[DFT-HSE06] La4GeAs2 (I-42d), Cu_{Ge}, 1 in 4: near-Fermi-level density of states (DOS, window half-width ≈ 0.4 eV) = 0.706 states/eV per atom